Computed values

According to rev-vdW-DF2, the reaction Mo((CH3)3CN)2Cl2* → Mo((CH3)3CN)Cl2* + (CH3)3CN* on Mo(110) precovered with 11.4 Si per nm² (1.75 nm² cell) (remark: the barrier may be too high, as the path starts above the reactants' lowest state; the surface itself rearranges) has a Mo-N distance in the transition state (breaking bond) of 2.90 Å, a magnitude of the transition state's imaginary frequency (rigid slab) of 60 cm-1, a net Bader charge on the adsorbate in the transition state of -2.46 e and a zero-point correction to the forward barrier of -0.02 eV.